Simulation summary

Calculations on C6H12S2 (P-1) (at 1.5 GPa) with HSE06+D3 yield a lattice parameter a of 4.349 Å, a b lattice parameter of 8.963 Å, a unit cell dimension c of 10.05 Å, a mass density of 1.367 g/cm^3, an avg. NN distance rNN of 1.169 Å and a minimum first-shell coordination distance d_min of S of 1.634 Å.
Calculations on Ba2HfSe4 (P21/m) (+3.38% [100]/[010] shear strain) with HSE06 yield a calculated electronic band gap of 3.01 eV.
Calculations on Hf2InTe4 (P2/m) (+2% strain applied along the [010] axis) with HSE06 yield a calculated electronic band gap of 0.00 eV.
Calculations on Ti3MoPd2 (P-3m1) (at a pressure of 16 GPa) with PET-OMat-S (machine-learned potential) yield a volume of 14.5 Å³/atom.
Calculations on KNaSr2Cl6 (R3) ((10-10) biaxial strain, ε = -1.6%) with OFR2 (remark: doubtful) yield a harmonic average of the effective mass of holes over crystal directions of 1.732 m₀.
Calculations on ScInCS (P2/m) (+1% uniaxial strain along [001]) with OFR2 yield a DOS near EF (about ±0.2 eV) of 0.147 states/eV per atom.
With r2SCAN, we obtain for Ni3AgSb2Bi (Cm) (-1.5% strain applied along the [001] axis) a volume of 18.1 Å³/atom.
With PBEsol, we obtain for Y3Ga2SnGe (Cm) a volume of 22.6 Å³/atom.
Calculations on BaRuO4 (I41/amd) with r2SCAN yield a maximum local spin moment of 1.081 Bohr magnetons and a median optical transition energy E_med of 6.143 eV.
Calculations on RhPt5 (P4/mmm) (+3% biaxial strain in the (001) plane) with AM05 yield a DOS near EF (about ±0.2 eV) of 1.870 states/eV per atom.
Calculations on 2H-SiGe with r2SCAN yield a ΘD (elastic) of 478.1 K.
Calculations on Pt3Ag7 (C2/m) ((001) biaxial strain, ε = +1.5%) with r2SCAN yield a lattice parameter a of 14.77 Å, a b lattice parameter of 4.119 Å, a unit cell dimension c of 5.652 Å, a mass density of 13.29 g/cm^3, an avg. NN distance rNN of 2.817 Å and a minimum first-shell coordination distance d_min of Pt of 2.805 Å.
Calculations on TiCoGe (P-62m) (at 2.5 GPa) with r2SCAN yield a DOS near EF (about ±0.2 eV) of 0.586 states/eV per atom, a spin polarization around the Fermi energy of 13.13 % and a maximum local spin moment of 0.605 Bohr magnetons.
Calculations on SrLa2SnO6 (R-3) with r2SCAN yield a harmonic average of the effective mass of holes over crystal directions of 1.215 m₀, a Hill-averaged shear modulus GH of 50.15 GPa, a VRH Young's modulus of 128.6 GPa, a second-order elastic constant C11 of 212.2 GPa and a second-order elastic constant C12 of 94.04 GPa.
Calculations on CsUTiTe5 (Pmma) with HSE06 yield a DOS near EF (about ±0.4 eV) of 0.258 states/eV per atom, a spin polarization around the Fermi energy of 10.14 % and a maximum local spin moment of 1.995 Bohr magnetons.
With LDA, we obtain for FeCo2Ni (I-4m2) a DOS near EF (about ±0.2 eV) of 1.007 states/eV per atom, a Fermi velocity averaged over the Fermi surface of 2.751 10⁵ m/s, a spin polarization around the Fermi energy of -26.08 %, a maximum local spin moment of 2.437 Bohr magnetons, a magnetocrystalline anisotropy energy E_MCA (positive favors an easy axis) of 0.036 meV/atom and an E_MCA/V (easy axis positive) of 0.572 MJ/m³.
With PET-MAD-S 1.6 (machine-learned potential), we obtain for Cd2HgS2Se (Imm2) a volume of 26.7 Å³/atom.
With r2SCAN+D3(BJ), we obtain for Sc3SbSe2Te4 (Pm) a calculated direct gap Eg,dir of 0.830 eV.
With PBEsol, we obtain for BaGe3O4 (P-62c) (with the lattice vectors of BaSn3O4) a harmonic average of the effective mass of holes over crystal directions of 1.014 m₀, a Hill-averaged shear modulus GH of 14.22 GPa, a VRH Young's modulus of 32.67 GPa, a second-order elastic constant C11 of 17.83 GPa and a second-order elastic constant C12 of 9.57 GPa.
Calculations on A15 Nb3Si (Pm-3n) ((111) biaxial strain, ε = +1.2%) with LDA yield a DOS near EF (about ±0.2 eV) of 1.298 states/eV per atom, an elastic strain energy of 4.156 meV/atom and a direction-averaged in-plane stress σip (positive for tension) of 3.404 GPa.
Calculations on Ga7N2P5 (I-4m2) (uniaxial ε_[001] = +2.25%, ε⊥ = 0) with HSE06 yield a calculated direct gap Eg,dir of 1.091 eV.
Calculations on Zr2WVS8 (Pmm2) with PBEsol+DMFT yield a maximum long-time d-shell magnetic moment in the paramagnetic phase of 0.861 Bohr magnetons, a maximum short-time (τ = 0) d-shell moment of 1.890 Bohr magnetons and a ratio of the quasiparticle effective mass to the band mass of 1.662.
Calculations on LaFBr2 (R3m) with rev-vdW-DF2 yield a calculated direct gap Eg,dir of 3.557 eV.
Calculations on CdTl4P4Se (R3m) (+2.4% strain applied along the [1-100] axis) with PBEsol yield an elastic strain energy of 3.057 meV/atom and a uniaxial stress (tension positive) of 1.540 GPa.
Calculations on BaVAsO6 (P-31c) with r2SCAN yield an average electron effective mass of 1.17 m₀.
With r2SCAN, we obtain for SrBi2O6 (P-31m) an average electron effective mass of 0.41 m₀.
With MACE-MPA-0 (machine-learned potential), we obtain for YRu3AlSn (P63/mmc) ((0001) biaxial strain, ε = +2.4%) a volume of 18.6 Å³/atom.
Calculations on Sr2Ca2Sb2S (I4/mmm) with PBEsol yield a formation energy of -1.36 eV/atom.
With r2SCAN, we obtain for TaRh2 (C2/m) a minimum Rh–neighbor distance d_min of 2.669 Å.
Calculations on CoPt4 (I4/mmm) ((001) biaxial strain, ε = +0.8%) with EAM (force field) yield an elastic strain energy of 1.228 meV/atom and a direction-averaged in-plane stress σip (positive for tension) of 1.711 GPa.
Calculations on CClAs (I4mm) (at a pressure of 1.5 GPa) with HSE06+D3 yield a calculated electronic band gap of 3.35 eV.
Calculations on CsLiZrF6 (P312) ((0001) biaxial strain, ε = -1.5%) with HSE06 (remark: doubtful) yield an average electron effective mass of 0.64 m₀.